Simulation summary

Formula; Space group; System; Theory; E_vac − E_VBM [eV]; observed
InGaPSb; R3m; (11-20) surface, 8.6 Å film; PBE; 4.80; -
diamond cubic Si(111) surface; Fd3̄m, #227; H-passivated thin film, t = 9.4 Å; HSE06@PBE; 5.16; -
B2 KCl; Pm-3m; (110) surface, 13.6 Å film; PBEsol; 5.58; KCl (phase not stated): ionisation energy = 8.6 eV (valence band below vacuum level, electron absorption)
CrI3; -; sheet; WC; 5.80; -